When RbReO3S (space group P21/c) is calculated with r2SCAN shifted to the HSE06 gap, the c-axis refractive index at 589 nm is 1.90, the refractive index along the b axis at 589 nm is 2.02 and the RI (589 nm, ⊥ bc plane) is 2.20. We ran r2SCAN+U shifted to the HSE06 gap on CoAs2O4 (space group #84) and found that its RI at 589 nm (polarization ⊥ c) is 2.01 and its c-axis refractive index at 589 nm is 2.11. When YBiGeO5 (space group #61) is calculated with r2SCAN shifted to the HSE06 gap, the refractive index along the a axis at 589 nm is 2.06, the refractive index along the b axis at 589 nm is 2.04 and the c-axis refractive index at 589 nm is 2.04. We ran r2SCAN shifted to the HSE06 gap on Cu2MnGeTe2S2 (space group C2) and found that its refractive index for 589 nm light polarised at an angle of 40° to the b-axis is 3.31, its refractive index n for 589 nm light polarised at 38° to the c axis is 3.35 and its refractive index at 589 nm for light polarized at 37° to a is 3.72. When Fe8O9 (space group #2) is calculated with r2SCAN+U shifted to the HSE06 gap, the refractive index n for 589 nm light polarised at 23° to the c axis is 2.34, the refractive index for 589 nm light polarised at an angle of 37° to the b-axis is 2.50 and the refractive index at 589 nm for light polarized at 4° to a is 2.92. We ran r2SCAN+rVV10 shifted to the HSE06 gap on K2Tl3AgBr6 (space group #12) and found that its refractive index at 589 nm for light polarized at 11° to a is 2.05, its refractive index along the b axis at 589 nm is 2.06 and its refractive index n for 589 nm light polarised at 30° to the c axis is 2.11. We ran r2SCAN+rVV10 shifted to the HSE06 gap on Sr5CaBr12 (space group #12) and found that its RI (λ = 589 nm, ⊥ ab plane) is 1.75, its refractive index along the b axis at 589 nm is 1.78 and its refractive index along the a axis at 589 nm is 1.78. When Fe5Ge3O12 (space group Fdd2) is calculated with r2SCAN+U shifted to the HSE06 gap, the refractive index along the a axis at 589 nm is 2.01, the refractive index along the b axis at 589 nm is 2.00 and the c-axis refractive index at 589 nm is 1.98. When Ag3VSe2S2 (space group #35) is calculated with r2SCAN+rVV10 shifted to the HSE06 gap, the refractive index along the a axis at 589 nm is 3.18, the refractive index along the b axis at 589 nm is 3.16 and the c-axis refractive index at 589 nm is 3.17. As measured, Sr(NO3)2 (Pa-3) has a refractive index of 1.567 (at 589.3 nm, 293 K). When Sr(NO3)2 (space group #43) is calculated with r2SCAN shifted to the HSE06 gap, the refractive index along the a axis at 589 nm is 1.72, the refractive index along the b axis at 589 nm is 1.70 and the c-axis refractive index at 589 nm is 1.51. When RbBeScS3 (space group Cmcm) is calculated with r2SCAN shifted to the HSE06 gap, the refractive index along the a axis at 589 nm is 2.36, the refractive index along the b axis at 589 nm is 2.17 and the c-axis refractive index at 589 nm is 2.32. We ran r2SCAN shifted to the HSE06 gap on RaEuF5 (space group #15) and found that its refractive index at 589 nm for light polarized at 41° to a is 1.51, its refractive index n for 589 nm light polarised at 44° to the c axis is 1.52 and its refractive index along the b axis at 589 nm is 1.53. When Ac2O2(O2) (space group #12) is calculated with r2SCAN shifted to the HSE06 gap, the refractive index n for 589 nm light polarised at 49° to the c axis is 1.90, the refractive index along the b axis at 589 nm is 1.91 and the refractive index at 589 nm for light polarized at 41° to a is 1.99. We ran r2SCAN shifted to the HSE06 gap on Ac(OH)2Br (space group #11) and found that its refractive index nearly perpendicular to (100) at a wavelength of 589 nm is 1.85, its refractive index along the b axis at 589 nm is 1.87 and its refractive index n for 589 nm light polarised at 7° to the c axis is 1.88. We ran r2SCAN+rVV10 shifted to the HSE06 gap on PdSe6Cl2 (space group P21/c) and found that its refractive index at 589 nm for light polarized at 8° to a is 2.60, its principal refractive index at 589 nm (axis nearly normal to the ab plane) is 3.11 and its refractive index along the b axis at 589 nm is 3.56. When KBeScS3 (space group #63) is calculated with r2SCAN shifted to the HSE06 gap, the refractive index along the a axis at 589 nm is 2.39, the refractive index along the b axis at 589 nm is 2.18 and the c-axis refractive index at 589 nm is 2.34. We ran r2SCAN shifted to the HSE06 gap on Ag2ScInO4 (space group #164) and found that its RI at 589 nm (polarization ⊥ c) is 2.29 and its c-axis refractive index at 589 nm is 2.18. When Ni2O(BO3) (space group Pnma) is calculated with r2SCAN+U shifted to the HSE06 gap, the refractive index along the a axis at 589 nm is 2.56, the refractive index along the b axis at 589 nm is 2.18 and the c-axis refractive index at 589 nm is 2.10. We ran r2SCAN shifted to the HSE06 gap on Na2Cd(SeO4)2·2H2O (space group P21/c) and found that its refractive index n for 589 nm light polarised at 14° to the c axis is 1.66, its refractive index along the b axis at 589 nm is 1.66 and its refractive index at 589 nm for light polarized at 30° to a is 1.68. When BaYAgS3 (space group #12) is calculated with r2SCAN+rVV10 shifted to the HSE06 gap, the refractive index nearly perpendicular to (100) at a wavelength of 589 nm is 2.55, the refractive index n for 589 nm light polarised at 4° to the c axis is 2.59 and the refractive index along the b axis at 589 nm is 2.63. We ran r2SCAN shifted to the HSE06 gap on CaBeAsF (space group #129) and found that its RI at 589 nm (polarization ⊥ c) is 2.89 and its c-axis refractive index at 589 nm is 2.55. When RaZrV2O8 (space group #164) is calculated with r2SCAN shifted to the HSE06 gap, the RI at 589 nm (polarization ⊥ c) is 1.95 and the c-axis refractive index at 589 nm is 2.01. We ran r2SCAN shifted to the HSE06 gap on GeTe2O6 (space group C2/c) and found that its refractive index along the b axis at 589 nm is 1.69, its refractive index n for 589 nm light polarised at 21° to the c axis is 1.74 and its refractive index at 589 nm for light polarized at 56° to a is 1.85. We ran r2SCAN shifted to the HSE06 gap on SrGa2SiO6 (space group #15) and found that its RI (589 nm, ⊥ bc plane) is 1.67, its refractive index along the b axis at 589 nm is 1.68 and its c-axis refractive index at 589 nm is 1.75.